DFT results

With MS1, we obtain for trigonal calcium astatide (space group P-3m1) (biaxial ε∥ = +3%, (0001) plane) a mh* (harmonic average over directions) of 0.630 m_e. With DFT (PBEsol), we obtain for La2OSeF2 (space group R-3m) (at 12 GPa) a mh* (harmonic average over directions) of 1.202 m_e. With DFT (PBEsol), we obtain for trigonal Pb3ZnS2Se2 (space group P3m1) a mh* (harmonic average over directions) of 0.563 m_e. Calculations on tetragonal Ca2GaNbO6 (space group I4/m) with r2SCAN meta-GGA (remark: doubtful: two programs disagree under PBEsol) yield a mh* (harmonic average over directions) of 2.035 m_e. Calculations on Rb2NiPbO4 (space group P2/m) with r2SCAN meta-GGA (remark: doubtful) yield a mh* (harmonic average over directions) of 1.455 m_e. Calculations on orthorhombic ZrNAt (space group Pmmn) with vdW-DF2 (remark: doubtful) yield a mh* (harmonic average over directions) of 0.783 m_e. Calculations on monoclinic SnGe5SeTe5 (space group Cm) (ε_[001] = +3%, uniaxial) with r2SCAN meta-GGA (remark: doubtful: the cells may differ in a second way, such as a distortion that only some of them made, so their differences needn't come from the stated change) yield a mh* (harmonic average over directions) of 0.156 m_e, an E_strain of 4.810 meV atom⁻¹ and a σ_uniaxial (tensile > 0) of -1.246 GPa. Calculations on rhombohedral Bi6TeO12 (space group R-3) with MS2 yield a mh* (harmonic average over directions) of 1.272 m_e. Calculations on tetragonal Tl2Li2SeTe (space group P4mm) with DFT (PBEsol) (remark: doubtful: two programs disagree under PBEsol) yield a mh* (harmonic average over directions) of 0.483 m_e. With r²SCAN+D3(BJ), we obtain for orthorhombic mercuric oxide (+1.5% [100] uniaxial strain, lateral dimensions fixed) a mh* (harmonic average over directions) of 1.249 m_e, an E_strain of 1.215 meV atom⁻¹ and a σ_uniaxial (tensile > 0) of 1.962 GPa. With MGGAC, we obtain for monoclinic Ca2ZnNSb (space group P21/m) a mh* (harmonic average over directions) of 0.254 m_e. With r2SCAN meta-GGA, we obtain for monoclinic Pb3Be3S2Se4 (space group Cm) a mh* (harmonic average over directions) of 0.614 m_e. With DFT (PBEsol), we obtain for monoclinic YAgSe2 (space group C2/m) (+3% biaxial strain parallel to (100), zero out-of-plane strain) a mh* (harmonic average over directions) of 0.353 m_e, an E_strain of 13.70 meV atom⁻¹ and an average in-plane normal stress (+ tensile, − compressive) of 2.994 GPa. With GLLB-SC, we obtain for monoclinic GeClBr (space group C2/m) (at 2 GPa) (remark: doubtful) a mh* (harmonic average over directions) of 1.519 m_e. With r²SCAN+D3(BJ)-ATM, we obtain for monoclinic Lu2ScAlO6 (space group C2/m) a mh* (harmonic average over directions) of 1.296 m_e. Calculations on orthorhombic LaZrNO2 (space group Imma) with DFT (PBEsol) (remark: doubtful) yield a mh* (harmonic average over directions) of 0.630 m_e.